{"formula": "C8H14CuN4O6", "sg": "#4", "xc": "r2SCAN+rVV10", "hole mass 15° off the a-axis [m_0]": 11, "hole effective mass at 15 degrees from the direction perpendicular to the ab plane [m_0]": 38}
{"formula": "Ca2Au3Ga4", "sg": "#64", "xc": "r²SCAN", "V/N [Å^3/atom]": 20}
{"formula": "SrCaY2", "sg": "#99", "xc": "r²SCAN", "hyperbolic bandwidth [eV]": 0.00, "average interband contribution to Im(ε) in the 800–2500 nm range": 34}
{"formula": "Ba(O2)5", "sg": "#124", "xc": "r2SCAN+rVV10", "density [g/cc]": 2.97}
{"formula": "CuSnSb2", "sg": "#122", "xc": "r2SCAN+rVV10", "NN Cu–Sb separation [Å]": 2.51, "NN Sn–Sb separation [Å]": 2.83}
{"formula": "(C6H8N2)(C6Br2F4)", "sg": "P-1", "xc": "r2SCAN+rVV10", "electron effective mass m* [m_0]": 3.00}
{"formula": "Zn2NF (zinc nitride fluoride)", "sg": "#33", "observed": "Zn2NF (phase not stated): band gap 2.8 eV", "xc": "r²SCAN", "band gap E_g neglecting spin-orbit coupling (r2SCAN) [eV]": 2.03}
{"formula": "Hf2Pd2InSb", "sg": "I-42d", "case": "121Sb Mössbauer spectrum", "xc": "r²SCAN", "isomeric shift of Sb referred to InSb [mm/s]": 2.30, "quadrupole coupling eQV_zz at the Sb site [mm/s]": -1.09, "V_zz(Sb) [×10²¹ V/m²]": 2.48, "asymmetry parameter of the electric field gradient at Sb": 0.00}
{"formula": "NaCa2LaS4", "sg": "#10", "xc": "r²SCAN", "density-of-states mass of conduction electrons [m_0]": 0.80, "effective density of states in the conduction band at room temperature [per cm³]": 1.8e+19, "energy difference between the first and second conduction bands [eV]": 1.56, "hole effective mass [m_0]": 1.4, "density of states effective mass of holes [m_0]": 1.9, "effective density of states at the valence band edge at room temperature [per cm³]": 6.5e+19}
{"formula": "TlNiInF6", "sg": "P312", "xc": "r2SCAN+U", "effective mass of holes in the a–b plane [m_0]": 2.1, "m*_h,∥c [m_0]": 1.3}
{"formula": "VCrAs4", "sg": "Cm", "xc": "r²SCAN", "number of 3d electrons per vanadium atom in filled states": 4.0, "occupied V 3d band center relative to the Fermi level [eV]": -1.91, "number of 3d electrons per chromium atom in filled states": 5.1, "occupied Cr 3d band center relative to the Fermi level [eV]": -2.12, "number of 4s electrons per arsenic atom in filled states": 1.7, "occupied As 4s band center relative to the Fermi level [eV]": -11.10}
{"formula": "Ca2LaSi6", "sg": "#191", "xc": "r²SCAN", "Si–Si nearest-neighbor distance [Å]": 2.34, "NN Ca–Si separation [Å]": 3.20, "NN La–Si separation [Å]": 3.21}
{"formula": "LaPdSiN", "sg": "#129", "xc": "r²SCAN", "optical absorption per unit volume of a small spherical particle in water between 400 and 700 nm [μm²/μm³]": 17, "optical absorption per unit volume of a small spherical particle in water between 700 and 1350 nm [μm²/μm³]": 15}
{"formula": "KNa2Sn2Cl7", "sg": "#44", "xc": "r2SCAN with spin–orbit coupling", "spin-orbit-induced spin splitting in the valence band [meV]": 11, "spin-splitting parameter α of the valence band [eV Å]": 0.44, "conduction-band spin splitting [meV]": 130, "k-linear conduction-band spin-splitting coefficient [eV Å]": 1.6}
{"formula": "Mg3NpN4", "sg": "#139", "xc": "r²SCAN", "shear modulus of elasticity [GPa]": 109, "elastic modulus [GPa]": 267, "Poisson's ratio": 0.23, "density [g/cc]": 6.77, "B [GPa]": 163, "universal elastic anisotropy (A_U)": 0.35}
{"formula": "ZrTi3As2P2", "sg": "P3m1", "xc": "r²SCAN", "mean Zr Bader volume [Å^3]": 13.7, "mean Ti Bader volume [Å^3]": 10.0, "mean As Bader volume [Å^3]": 24.4, "mean P Bader volume [Å^3]": 21.9}
{"formula": "SrCa2Zn", "sg": "Pnma", "xc": "r²SCAN", "Fermi-level density of states [per eV per atom]": 0.82}
{"formula": "LaMg10Ag2", "sg": "Fmmm", "xc": "r²SCAN", "real part ε_1 of the complex permittivity for 633 nm light": -19, "dielectric loss factor ε″ at 633 nm wavelength": 17}
{"formula": "Tl3Zn2F7", "sg": "#139", "xc": "r2SCAN shifted to the HSE06 gap", "direct absorption onset at α = 1 μm⁻¹ [eV]": 4.84, "computed offset of the absorption onset above the band gap [eV]": 0.02, "direct absorption onset at α = 10 μm⁻¹ [eV]": 5.00, "direct optical absorption coefficient α at λ = 589 nm [per μm]": 0.00, "ideal PCE at 0.5 μm absorber thickness (direct transitions only) [%]": 0.0}
{"formula": "AgInGa5", "sg": "#123", "xc": "r²SCAN", "V/N [Å^3/atom]": 20}
{"formula": "BaCaMnSe3", "sg": "Cmcm", "xc": "r2SCAN+rVV10", "NN Mn–Se separation [Å]": 2.48, "NN Ca–Se separation [Å]": 2.90, "NN Ba–Se separation [Å]": 3.31}
{"formula": "LiTbGe", "sg": "P-62m", "xc": "r²SCAN", "partial DOS of Tb 5d states at E_F per eV and Tb atom": 0.052, "partial DOS of Ge 4s states at E_F per eV and Ge atom": 0.00, "partial DOS of Ge 4p states at E_F per eV and Ge atom": 0.053}
{"formula": "Fr4ZnSb2", "sg": "#166", "xc": "r2SCAN+rVV10", "average partial charge on francium by Bader partitioning [e]": 0.68, "average partial charge on zinc by Bader partitioning [e]": -0.10, "average partial charge on antimony by Bader partitioning [e]": -1.32}
{"formula": "K6InS4", "sg": "#186", "xc": "r2SCAN+rVV10", "ε_2^inter(3 eV)": 0.48, "ε_2^inter(5 eV)": 1.6}